At the HSE06-D3(BJ)//r²SCAN+rVV10 level, the etch step (*O)SiF3 + HF(g) → *OH + SiF4(g) (HF breaking the last Si-O back bond, with a neighbouring group of the surface as the proton's relay; once the site has reacted with 1 HF) on silanol-terminated alpha-quartz SiO2 (0001) surface, 9.7 OH nm⁻², all geminal (periodic surface cell, 1.44 nm² in area) (remark: r2SCAN+rVV10 missed its lab check on barriers; a higher saddle may lie on the way) shows an activation energy from the adsorbed state of 1.15 eV, a saddle-point energy relative to the separated reactants of 0.59 eV and a transition-state energy relative to the adsorbed products of 1.18 eV.

According to r²SCAN, P_B in c-BN (q = +1, 1 unpaired spin) has a smallest eigenvalue of the on-site force-constant matrix of P of 32.3 eV/Å², an on-site force constant of P along the intermediate principal axis of 54.7 eV/Å² and an on-site spring constant k_max of phosphorus in the direction of greatest stiffness of 54.7 eV/Å².

At the harmonic transition-state theory on r²SCAN+rVV10//rev-vdW-DF2 level, the surface reaction cyclo[SiSiSi](ads) → SiSiSi(ads) on Ru(0001) (remark: the same calculation in rev-vdW-DF2 missed its lab check on barriers; an adsorbate's atoms are at most weakly bonded to each other) shows a base-10 logarithm of the forward reaction rate constant in s⁻¹ at 200 °C of 7.8, a base-10 logarithm of the forward reaction rate constant in s⁻¹ at 300 °C of 8.7, a base-10 logarithm of the forward reaction rate constant in s⁻¹ at 400 °C of 9.3 and a log₁₀ of the backward rate constant kb (s⁻¹) at 300 °C of 10.7.

At the ωB97M-V without VV10//ωB97X-D3(BJ) level, gaseous AsO2Cl (name: chlorodioxoarsenic) shows a permanent dipole moment (PDM) of 1.98 D.

At the rev-vdW-DF2 level, the band of the Ge-N stretch of N bonded to two C and Ge (mixed with the skeletal bend at N bonded to two C and Ge; one mode per cell) at the reacting site after the step Ge-H* + SiMe3(NMe2) → Ge-NMe2* + SiHMe3 on Ge(100)-(2×1), with one H on each dimer atom (1.3 nm² cell) (remark: not checked against measurements; the product may have lower forms) shows an out-of-plane IR intensity per cell of 6.3 km/mol.

According to HSE06-D3(BJ)//r²SCAN+rVV10, the reaction O-H* + HfCl4 → O-HfCl3* + HCl on hydroxylated m-ZrO2(-111) with 4.5 × 10¹⁴ bridging OH/cm² (1.33 nm² of surface per supercell) (remark: r2SCAN+rVV10 missed its lab check on barriers; a higher saddle may lie on the way; an unconfirmed saddle; the saddle covers only part of the step; the saddle may be that of another motion) has a ΔE‡ relative to the separated reactants of -2.81 eV.

According to RPBE//rev-vdW-DF2, the reaction Mo((CH3)3CN)2(N(CH3)2)2* → Mo((CH3)3CN)2(N(CH3)2)* + N(CH3)2* on Si-terminated Mo3Si(110) (remark: the barrier may be far too high, as the path may not begin at the reactant's lowest pose) has a TS energy vs. gas-phase reactant of 0.87 eV.

At the rev-vdW-DF2//r²SCAN+rVV10 level, an inhibitor layer of 3-hexyne (bound by hexyne + H* → C6H11*) on W native oxide, modeled as a-WO3 with 4.1 OH/nm² (1.46 nm² of surface per supercell) (remark: r2SCAN+rVV10 missed its lab check on layers' densities and losses; one patch of a glass that a learned potential made) shows a ΔE per molecule added, θ = 0 → 0.7 nm⁻² of -1.75 eV, a ΔE per molecule added, θ = 0.7 → 1.4 nm⁻² of -1.77 eV, a ΔE per molecule added, θ = 1.4 → 2 nm⁻² of -1.59 eV, a ΔE per molecule added, θ = 2 → 2.7 nm⁻² of -1.26 eV and a ΔE per molecule added, θ = 2.7 → 3.4 nm⁻² of -0.56 eV.